Task: estimate the RPBE//r²SCAN+rVV10 result for the reaction O-H* + AlMe3 → O-AlMe2* + CH4 (first ligand exchange) on hydroxylated bixbyite Y2O3(111) surface with a bridging OH density of 3.1 nm⁻² (1.94 nm² cell) (remark: r2SCAN+rVV10 missed its lab check on barriers; a lower path may exist).
Answer: barrier height referenced to the adsorbed state 1.16 eV, ΔE_TS with reactants at infinite separation as reference -0.07 eV and barrier for the back reaction of the adsorbed products 1.11 eV

Q: What does r²SCAN+rVV10 give for the reaction O-H* + BCl3 + NH3 → O-BCl2* + NH3·HCl (first ligand exchange) on α-cristobalite SiO2(101) slab with 4.9 single Si–OH groups per square nanometer of surface (1.63 nm² cell) (remark: this method missed its lab check on barriers; a higher saddle may lie on the way; the saddle covers only a later part of the step)?
A: The forward energy barrier from the beginning of the minimum-energy path is 0.16 eV and the saddle-point energy relative to the reactant asymptote is -2.36 eV.

Task: estimate the RPBE//r²SCAN+rVV10 result for the etch step (*Si)2(*SiI)SiI + H2O(g) → (*Si)2SiI(OH) + *SiHI (H2O breaking the Si-Si dimer bond) on Si(100)(2×1) with two I atoms per dimer (one on each Si) (1.18 nm² cell) (remark: r2SCAN+rVV10 missed its lab check on barriers; a higher saddle may lie on the way; a lower path may exist; includes the strain of a crowded layer).
Answer: E_act (adsorbed reactants → TS) 2.79 eV, saddle-point energy relative to the separated-reactant asymptote 2.81 eV and reverse activation barrier 1.32 eV

Task: estimate the rev-vdW-DF2//r²SCAN+rVV10 result for the reaction S-H* + ZnEt2 → S-ZnEt* + C2H6 (first ligand exchange) on sphalerite-type ZnS(110) carrying one H2S per surface Zn atom, one in three dissociated to SH and H (1.22 nm² cell) (remark: r2SCAN+rVV10 missed its lab check on barriers; the reference surface relaxed to a lower form).
Answer: barrier height referenced to the adsorbed state 0.30 eV, ΔE_TS with reactants at infinite separation as reference -0.28 eV, barrier for the back reaction of the adsorbed products 1.88 eV and max(E_j − E_i) over all states i and later states j of the reaction path, including the desorbed state 0.30 eV

Task: estimate the rev-vdW-DF2//r²SCAN+rVV10 result for the reaction N-H* + NiCp2 → N-Ni(C5H5)* + CpH (first ligand exchange) on β-Si3N4(0001), surface coverage 6.0 NH2 nm⁻² and 6.0 NH nm⁻² (1.50 nm² cell) (remark: r2SCAN+rVV10 missed its lab check on barriers; a second program differs on some of this step's energies).
Answer: barrier height referenced to the adsorbed state 1.78 eV, ΔE_TS with reactants at infinite separation as reference 1.34 eV, barrier for the back reaction of the adsorbed products 0.77 eV and max(E_j − E_i) over all states i and later states j of the reaction path, including the desorbed state 1.78 eV

Task: estimate the RPBE//r²SCAN+rVV10 result for the reaction Ge2H6(g) → Ge2H5* + H* (dissociative adsorption; Ge2H5 goes to the Ge atom and H to the Sn atom) at the two atoms of one dimer (bare Ge and bare Sn) on H-terminated Ge(001)-(2×1) except at the reaction site (2.56 nm² cell) (remark: r2SCAN+rVV10 missed its lab check on barriers).
Answer: barrier height referenced to the adsorbed state 0.91 eV, ΔE_TS with reactants at infinite separation as reference 1.17 eV, barrier for the reverse reaction 1.78 eV and energetic span of the reaction path (largest rise from any state to a later one) 1.17 eV

Task: estimate the r²SCAN+rVV10 result for the ligand transfer F* + TiCl4 → Cl* + TiFCl3, which hands Cl to a top Sc atom (originally bonded to 5 F) on ScF3(100) at its fivefold site (1.62 nm² cell) (remark: this method missed its lab check on barriers; a higher saddle may lie on the way; a lower path may exist).
Answer: E(TS) − E(adsorbed state) 0.79 eV, saddle-point energy relative to the separated reactants -0.94 eV and reverse activation barrier relative to an intermediate 0.03 eV

Task: estimate the ωB97M-V//r²SCAN+rVV10 result for the reaction PH3(g) + Cl* → PH2* + HCl(g) (exchange with a surface group; the molecule's H atom bonds to the surface group's Cl atom, and the rest of the molecule stays on the surface) at a surface Ga atom at the trench's edge on β2(2×4) GaAs (001) slab with an otherwise bare surface (a neighbouring As bears H, 2.55 nm² cell) (remark: not checked against measurements; a higher saddle may lie on the way; the barrier may be largely the molecule's release from another site).
Answer: barrier height referenced to the adsorbed state 2.37 eV, ΔE_TS with reactants at infinite separation as reference 1.42 eV and barrier for the back reaction of the adsorbed products 0.64 eV

Q: What does HSE06-D3(BJ)//r²SCAN+rVV10 give for the reaction O-H* + WF6 → O-WF5* + HF (first ligand exchange) on hydroxylated Al2O3(0001) of the α phase, with 5.1 terminal and 5.1 bridging OH groups per nm² (1.37 nm² cell) (remark: r2SCAN+rVV10 missed its lab check on barriers; a lower path may exist)?
A: The E_act (adsorbed reactants → TS) is 0.83 eV, the saddle-point energy relative to the reactant asymptote is -0.12 eV, the transition-state energy relative to the adsorbed products is 1.63 eV and the overall barrier E_b (biggest climb from any state to a downstream state, up to and including desorption) is 0.92 eV.

Task: estimate the r²SCAN+rVV10 result for the reaction I* + H* → HI(g) (recombinative desorption) at facing atoms of two dimer rows (Ge-I and Ge-H) on H-terminated Ge(001)-(2×1) except at the reaction site (2.56 nm² cell) (remark: this method missed its lab check on barriers; no saddle was found).
Answer: activation energy E_a 2.71 eV

Q: What does r²SCAN+rVV10 give for the reaction GaCl3(g) → GaCl2* + Cl* (dissociative adsorption; GaCl2 goes to the Sb atom and Cl to the Ga atom) at two bonded surface atoms (bare Ga and bare Sb) on clean GaSb (110) (1.58 nm² cell) (remark: this method missed its lab check on barriers)?
A: The barrier height referenced to the adsorbed state is 0.87 eV, the ΔE_TS with reactants at infinite separation as reference is -1.22 eV and the barrier for the reverse reaction is 0.47 eV.

Q: What does HSE06-D3(BJ)//r²SCAN+rVV10 give for the ligand transfer F* + CH3COOH → CH3COO* + HF, which hands CH3COO to a top Hf atom (originally bonded to 6 F) on HfF4 (100) (1.52 nm² cell) (remark: r2SCAN+rVV10 missed its lab check on barriers)?
A: The E(TS) − E(adsorbed state) is 1.24 eV, the saddle-point energy relative to the separated reactants is -0.52 eV and the E_TS − E_products(ads) is 0.30 eV.

Q: What does RPBE//r²SCAN+rVV10 give for the ligand transfer F* + WCl6 → Cl* + WFCl5, which hands Cl to a top Zn atom (originally bonded to 4 F and 1 O) on fluorinated wurtzite ZnO(10-10), with 11.9 F per nm² (1.34 nm² cell) (remark: r2SCAN+rVV10 missed its lab check on barriers; the surface is metastable, as it has a lower form)?
A: The E(TS) − E(adsorbed state) is 0.92 eV, the saddle-point energy relative to the separated reactants is 1.51 eV, the E_TS − E_products(ads) is 0.60 eV and the largest cumulative energy rise from any state to a later one on the reaction and desorption pathway is 1.51 eV.

Q: What does r²SCAN+rVV10 give for the ligand transfer F* + HfCl4 → Cl* + HfFCl3, which hands Cl to a top La atom (originally bonded to 9 F) on LaF3 (0001) (1.33 nm² cell) (remark: this method missed its lab check on barriers; a higher saddle may lie on the way; a lower path may exist)?
A: The E(TS) − E(adsorbed state) is 0.56 eV, the saddle-point energy relative to the separated reactants is -1.49 eV, the E_TS − E_products(ads) is 0.66 eV and the largest cumulative energy rise from any state to a later one on the reaction and desorption pathway is 1.81 eV.

Q: What does rev-vdW-DF2//r²SCAN+rVV10 give for the reaction TaCl5 → TaCl4* + Cl* (dissociative adsorption) on Cu(111) clean surface (0.88 nm² cell) (remark: r2SCAN+rVV10 missed its lab check on barriers)?
A: The barrier height referenced to the adsorbed state is 0.23 eV, the ΔE_TS with reactants at infinite separation as reference is -0.76 eV, the barrier for the reverse reaction is 0.36 eV and the energetic span of the reaction path (largest rise from any state to a later one) is 0.23 eV.

Q: What does r²SCAN on r²SCAN+rVV10 geometries give for the reaction Al-O + HF → Al-F + H-O of one molecule with one Al-O bond in a-MgAl2O4 (at the bond with the lowest transition state found) (remark: barely checked against measurements; a learned potential made the glass; probably about 0.2 eV too low, to judge by coupled cluster on molecules; the search is unsure in glasses with a metal; the molecule may have easier ways to react; the attacked bond doesn't fully break; a higher saddle may lie on the way; includes the molecule's move from another atom, where it may react more easily)?
A: The E_a (from the molecule's lowest state next to the bond) is 0.11 eV.

Q: What does HSE06-D3(BJ)//r²SCAN+rVV10 give for the ligand transfer F* + Zn(CH3)2 → CH3* + ZnF(CH3), which hands CH3 to a top Zr atom (originally bonded to 6 F) on (100)-oriented β-ZrF4 surface (1.54 nm² cell) (remark: r2SCAN+rVV10 missed its lab check on barriers; the saddle covers only part of the step; the saddle may be that of another motion)?
A: The E(TS) − E(adsorbed state) is 0.06 eV, the saddle-point energy relative to the separated reactants is -0.48 eV, the E_TS − E_products(ads) is 0.18 eV and the largest cumulative energy rise from any state to a later one on the reaction and desorption pathway is 1.84 eV.

Task: estimate the r²SCAN+rVV10 result for the reaction O-Zr(C5H5)(NMe2)2* + H2O → O-Zr(C5H5)(NMe2)(OH)* + HNMe2 (co-reactant's ligand exchange; following O-H* + ZrCp(NMe2)3 → O-Zr(C5H5)(NMe2)2* + HNMe2; the grafted Zr is bonded to two O of the surface) on non-crystalline InGaZnO4 with 6.9 surface OH per nm² (1.16 nm² cell) (remark: this method missed its lab check on barriers; a higher saddle may lie on the way; a lower path may exist; one patch of a glass that a learned potential made; the saddle may be that of another motion).
Answer: barrier height referenced to the adsorbed state 0.83 eV, ΔE_TS with reactants at infinite separation as reference -0.16 eV and barrier for the back reaction of the adsorbed products 0.99 eV

Task: estimate the HSE06-D3(BJ)//r²SCAN+rVV10 result for the etch step *Ga + *OH + HF(g) + HF(g) → *Ga-F + HF(g) + H2O(g) (HF turning OH into H2O, with a second HF as the proton's relay) on GaN(0001) with a mixed termination of 75% Ga–OH and 25% Ga–H2O (1.05 nm² cell) (remark: not checked against measurements; a higher saddle may lie on the way; the polar slab has an unscreened field; the saddle covers only a later part of the step; the saddle may be that of another motion; the surface is metastable, as it has a lower form).
Answer: E_a (relative to an intermediate) 0.49 eV, saddle-point energy relative to the separated reactants -1.00 eV and largest cumulative energy rise from any state to a later one on the reaction and desorption pathway 1.24 eV

Task: estimate the rev-vdW-DF2//r²SCAN+rVV10 result for the etch step *Ta + *OH + HCl(g) + H2O(g) → *Ta-Cl + H2O(g) + H2O(g) (HCl turning OH into H2O, with H2O as the proton's relay) on noncrystalline Ta2O5 surface with 4.7 OH per 100 Å² (at a site with one Ta that starts bonded to O at 1.90, O at 1.90, O at 1.90, O at 2.04, O at 2.09 and O at 2.10 Å, 1.27 nm² cell) (remark: not checked against measurements; a higher saddle may lie on the way; one patch of a glass that a learned potential made; the saddle covers only a later part of the step; the surface is metastable, as it has a lower form).
Answer: E_act (adsorbed reactants → TS) 0.14 eV and saddle-point energy relative to the separated-reactant asymptote -0.99 eV

Task: estimate the rev-vdW-DF2//r²SCAN+rVV10 result for the etch step CHF3(g) → CHF2 (on 1 O and 1 Ru) + F (on 1 Ru) (CHF3 breaking its C-F bond) on bare (110) facet of RuO2 (1.18 nm² cell) (remark: not checked against measurements; its electronic state is in doubt; r2SCAN+rVV10's magnetism here may be an artefact).
Answer: E(TS) − E(adsorbed state) 1.49 eV, saddle-point energy relative to the separated reactants 0.90 eV, reverse activation barrier, E_a,rev 2.66 eV and effective barrier, defined as the largest rise from any state to a later state 1.49 eV

Task: estimate the rev-vdW-DF2//r²SCAN+rVV10 result for the reaction GaCl(g) + H* → GaHCl* (insertion in a surface bond) at a surface In atom on InN(0001) surface with hydrogen adatoms (H on three top atoms in four, 1.30 nm² cell) (remark: not checked against measurements).
Answer: barrier height referenced to the adsorbed state 1.32 eV, ΔE_TS with reactants at infinite separation as reference -0.25 eV and barrier for the reverse reaction 1.29 eV

Task: estimate the r²SCAN+rVV10 result for the etch step CH3F(g) → CH3 (on 1 O) + F (on 2 Sr), with the surface's Ti-O parted (CH3F breaking its C-F bond) on pristine SrO-terminated (001) facet of SrTiO3 in its tetragonal phase (1.21 nm² cell) (remark: not checked against measurements).
Answer: E(TS) − E(adsorbed state) 1.86 eV, saddle-point energy relative to the separated reactants 1.42 eV and reverse activation barrier, E_a,rev 3.13 eV

Task: estimate the RPBE//r²SCAN+rVV10 result for the etch step (*Ge)2SiCl2 + Cl(g) → (*Ge)SiCl3 + *Ge• (Cl• breaking the Si-Ge back bond, from the Si side; once the site has reacted with 1 Cl2) on Cl-terminated Si0.5Ge0.5(100)-(2×1) surface with one Cl per dimer atom (at a site where one Si atom starts bonded to Cl at 2.03, Cl at 2.09, Ge at 2.37, Ge at 2.43 Å, 1.22 nm² cell) (remark: r2SCAN+rVV10 missed its lab check on barriers; a higher saddle may lie on the way; includes the strain of a crowded layer; one random arrangement of the alloy; semilocal DFT tends to lower or remove radicals' barriers; the path was followed in a higher electronic state; the saddle covers only a later part of the step; the saddle may be that of another motion).
Answer: E(TS) − E(adsorbed state) 0.16 eV

Q: What does HSE06-D3(BJ)//r²SCAN+rVV10 give for the reaction O-H* + Ti(NMe2)4 → O-Ti(NMe2)3* + HNMe2 (first ligand exchange) on monoclinic ZrO2(-111) surface, hydroxylated to 2.3 terminal OH nm⁻² and 2.3 bridging OH nm⁻², with 2.3 H2O nm⁻² (1.33 nm² cell) (remark: r2SCAN+rVV10 missed its lab check on barriers; a barrierless path may exist; a lower path may exist)?
A: The barrier height referenced to the adsorbed state is 0.23 eV, the ΔE_TS with reactants at infinite separation as reference is -0.92 eV, the barrier for the back reaction of the adsorbed products is 0.52 eV and the max(E_j − E_i) over all states i and later states j of the reaction path, including the desorbed state is 0.23 eV.

Q: What does r²SCAN+rVV10 give for the ligand transfer F* + GaCl3 → Cl* + GaFCl2, which hands Cl to a top Hf atom (originally bonded to 5 F and 1 O) on amorphous HfO2 with 6.7 F per nm² (1.19 nm² cell) (remark: this method missed its lab check on barriers; a higher saddle may lie on the way; a lower path may exist; one patch of a glass that a learned potential made; the barrier may be largely the molecule's release from another site; the surface is metastable, as it has a lower form)?
A: The E(TS) − E(adsorbed state) is 0.67 eV, the saddle-point energy relative to the separated reactants is -0.97 eV and the E_TS − E_products(ads) is 0.22 eV.

Q: What does RPBE//r²SCAN+rVV10 give for the reaction NMe2* + H* → HNMe2 (ligand's removal by adsorbed hydrogen; following HNMe2 → NMe2* + H*) on Pt(111) clean surface (1.07 nm² cell) (remark: not checked against measurements; its electronic state is in doubt)?
A: The activation energy E_a is 0.33 eV, the barrier for the back reaction of the adsorbed products is 1.25 eV and the max(E_j − E_i) over all states i and later states j of the reaction path, including the desorbed state is 0.43 eV.

Q: What does rev-vdW-DF2//r²SCAN+rVV10 give for the reaction WCl5 → WCl4* + Cl* (dissociative adsorption) on W(110) clean surface (1.13 nm² cell) (remark: r2SCAN+rVV10 missed its lab check on barriers; a barrierless path may exist; a lower path may exist)?
A: The barrier height referenced to the adsorbed state is 0.36 eV, the ΔE_TS with reactants at infinite separation as reference is -5.29 eV and the barrier for the reverse reaction is 0.55 eV.

Q: What does RPBE//r²SCAN+rVV10 give for the reaction GeH4(g) → GeH3* + H* (dissociative adsorption; GeH3 goes to the B atom and H to the Ge atom) at the two atoms of one dimer (bare Ge and bare B) on bare Ge(001)-2×1 surface (2.56 nm² cell) (remark: r2SCAN+rVV10 missed its lab check on barriers; a barrierless path may exist; one fragment hasn't reached its own site; the saddle may be that of another motion)?
A: The barrier height referenced to the adsorbed state is 0.15 eV, the ΔE_TS with reactants at infinite separation as reference is 0.28 eV and the energetic span of the reaction path (largest rise from any state to a later one) is 0.28 eV.

Task: estimate the rev-vdW-DF2//r²SCAN+rVV10 result for the reaction H(g) + CH3* → CH4(g) (abstraction by a radical) at a surface Si atom at a step's edge on stepped (000-1) surface of 4H-SiC (bilayer step height), all other surface sites capped by H (a neighbouring Si bears H, 2.62 nm² cell) (remark: r2SCAN+rVV10 missed its lab check on barriers).
Answer: barrier height referenced to the adsorbed state 0.67 eV, ΔE_TS with reactants at infinite separation as reference 0.57 eV, barrier for the back reaction of the adsorbed products 1.95 eV and max(E_j − E_i) over all states i and later states j of the reaction path, including the desorbed state 0.67 eV